Q: What does r²SCAN give for W$_{6}$RhNi [Pm$\bar{3}$, cubic]?
A: The electronic density of states near the Fermi level (within about 0.2 eV) is 1.084 states/eV per atom.

Task: estimate the EAM (force field) result for Fe$_{7}$Ni [Im$\bar{3}$m, cubic].
Answer: mean atomic volume 11.7 Å3/atom

Q: What does PBEsol give for LaInAlGe$_{2}$ [P3m1, trigonal] (remark: without LO-TO splitting)?
A: The top zone-centre optical mode is 238 cm^-1.

Task: estimate the PBEsol result for MgNbPd$_{6}$ [P4/mmm, tetragonal].
Answer: elastic stiffness constant C$_{33}$ 241.9 GPa, elastic stiffness constant C$_{44}$ 108.1 GPa, Voigt-Reuss-Hill Poisson ratio ν$_{VRH}$ 0.304, polycrystalline longitudinal sound velocity 5.246 km s⁻¹, v$_{t}$ (polycrystal) 2.784 km s⁻¹ and Debye characteristic temperature from elastic data 376.2 K

Q: What does PET-OMAD-S (machine-learned potential) give for MoSiC$_{2}$ [R3m, rhombohedral]?
A: The bulk elastic modulus is 215 GPa.

Q: What does r²SCAN give for Cu$_{3}$AsS$_{4}$ [P$\bar{4}$3m, cubic] (+3% equibiaxial strain in (111), other strain components zero)?
A: The average nearest-neighbor distance ⟨d$_{NN}$⟩ is 2.302 angstrom, the shortest S nearest-neighbour distance is 2.300 angstrom and the maximum first-shell S–neighbour separation r$_{max}$ is 2.366 angstrom.

Task: estimate the rMS-RPBEl result for GaAl$_{3}$P$_{3}$As [Pm, monoclinic].
Answer: mean atomic volume 21.5 Å3/atom

Task: estimate the r²SCAN+rVV10 result for BaAu$_{2}$GaGe [F222, orthorhombic].
Answer: mean atomic volume 22.7 Å3/atom

Task: estimate the PBEsol result for BiAlO$_{2}$S [P4mm, tetragonal].
Answer: mean atomic volume 15.2 Å3/atom

Q: What does r²SCAN give for Sn$_{2}$SiGe$_{5}$ [Cm, monoclinic] (+3% (001) biaxial strain)?
A: The strain-induced change in total energy is 17.28 meV per atom and the mean biaxial stress (tension positive) is 3.479 GPa.

Task: estimate the r²SCAN result for Ga7NAs6 [R3] (on the lattice of Al7NAs6).
Answer: average nearest-neighbor distance ⟨d$_{NN}$⟩ 2.270 angstrom and average first-shell bond length around the Ga site 2.316 angstrom

Q: What does PET-MAD-S 1.6 (machine-learned potential) give for SrInS$_{2}$Cl [C2/m, monoclinic]?
A: The mean atomic volume is 28.1 Å3/atom.

Task: estimate the r²SCAN+D3(BJ)-ATM result for IrCsS2 [No. 164].
Answer: E$_{f}$ -0.88 eV/atom

Task: estimate the HSE06 result for Sr$_{2}$NiCuAs$_{2}$ [P$\bar{6}$m2, hexagonal].
Answer: elastic stiffness constant C$_{33}$ 100.8 GPa, elastic stiffness constant C$_{44}$ 35.71 GPa, Voigt-Reuss-Hill Poisson ratio ν$_{VRH}$ 0.264, polycrystalline longitudinal sound velocity 4.537 km s⁻¹, v$_{t}$ (polycrystal) 2.568 km s⁻¹ and Debye characteristic temperature from elastic data 303.2 K

Q: What does r²SCAN give for KB$_{3}$S$_{5}$ [P1, triclinic] (under uniaxial strain of +2.4% in the [010] direction, other dimensions fixed) (remark: without LO-TO splitting)?
A: The top zone-centre optical mode is 960 cm^-1.

Task: estimate the SCAN result for Ga3Al3P2Sb4 [P3m1] (+1.5% uniaxial strain along [11-20], other dimensions held).
Answer: computed band gap 0.00 eV

Task: estimate the r²SCAN+SOC result for V$_{3}$P [Pm$\bar{3}$n, cubic].
Answer: E$_{f}$ -0.72 eV/atom

Q: What does PBEsol give for Sr$_{5}$Mg$_{3}$Ge$_{4}$ [P$\bar{4}$3m, cubic]?
A: The v$_{t}$ (polycrystal) is 1.948 km s⁻¹ and the Debye characteristic temperature from elastic data is 208.5 K.

Task: estimate the r²SCAN+D3(BJ) result for HfW$_{3}$Se$_{7}$Te [P3m1, trigonal] (remark: without LO-TO splitting).
Answer: top zone-centre optical mode 296 cm^-1

Task: estimate the HSE06 result for CsAuF$_{6}$ [R$\bar{3}$m, rhombohedral].
Answer: E$_{f}$ -1.55 eV/atom

Q: What does r²SCAN give for Al$_{2}$BPAs$_{2}$ [P3m1, trigonal] (+1% equibiaxial strain in (0001), other strain components zero)?
A: The strain-induced change in total energy is 2.302 meV per atom and the mean biaxial stress (tension positive) is 1.916 GPa.

Task: estimate the PBEsol result for LiCdSeCl [R3m, rhombohedral] (remark: without LO-TO splitting).
Answer: top zone-centre optical mode 316 cm^-1

Q: What does r²SCAN give for CaPt$_{4}$Ag [F$\bar{4}$3m, cubic]?
A: The electronic density of states near the Fermi level (within about 0.2 eV) is 0.528 states/eV per atom, the polarization-averaged intraband plasma energy is 4.646 eV and the ρ$_{0λ}$ averaged over transport directions is 13.59 10⁻¹⁶ Ω m².

Q: What does rev-vdW-DF2 give for V$_{8}$Ir [I4/mmm, tetragonal]?
A: The electronic density of states near the Fermi level (within about 0.2 eV) is 1.115 states/eV per atom.

Task: estimate the BEEF-vdW result for InAl$_{3}$As$_{4}$ [Amm2, orthorhombic].
Answer: mean atomic volume 25.2 Å3/atom

Task: estimate the r²SCAN result for Cd$_{4}$SnTe$_{5}$ [Imm2, orthorhombic].
Answer: electron effective mass 0.53 m_e

Q: What does PBEsol give for Sr$_{4}$Te$_{3}$S [Pm$\bar{3}$m, cubic]?
A: The bulk elastic modulus is 38 GPa.

Q: What does LDA give for Nb$_{6}$TaZn [I4/mmm, tetragonal]?
A: The electronic density of states near the Fermi level (within about 0.2 eV) is 1.229 states/eV per atom.

Q: What does r²SCAN give for Zr$_{2}$Fe$_{2}$Al [Immm, orthorhombic] (ε_[100] = +3%, uniaxial)?
A: The computed band gap is 0.00 eV.

Q: What does optB88-vdW give for MnWB$_{4}$ [Immm, orthorhombic]?
A: The net spin moment is 0.46 μB/atom.

Q: What does HLE17 give for KGeH$_{3}$ [R3m, rhombohedral]?
A: The m$_{h}$* (harmonic average over directions) is 0.556 m_e.

Q: What does PET-OMat-S (machine-learned potential) give for CrB-type YSi [Cmcm, orthorhombic] (ε_[100] = +1.6%, uniaxial)?
A: The strain-induced change in total energy is 1.930 meV per atom and the σ$_{uniaxial}$ (tensile > 0) is 1.834 GPa.